Formula  Symmetry  Case  Theory  Result
NaMoTl₂F₆  Fm-3m, No. 225  -1% biaxial strain in the (111) plane  DD-r2SCANH  largest atomic spin magnetic moment 2.015 Bohr magnetons
RhPd  P4/mmm, No. 123  on the lattice of RhNi  hybrid DFT (HSE06)  density of states N(E) averaged over approximately EF ± 0.2 eV 0.819 states/eV per atom; average electron speed at the Fermi level 6.019 10⁵ m/s
Al4N3Sb  Pmm2  on the lattice of Al4N3As  vdW-DF3-opt2  density of states N(E) averaged over approximately EF ± 0.2 eV 0.113 states/eV per atom
ordered Cd₀.₆₂₅Zn₀.₃₇₅Se₀.₅Te₀.₅  R3m, No. 160  -  hybrid DFT (HSE06)  theoretical lowest direct band-gap energy E_dir 0.874 eV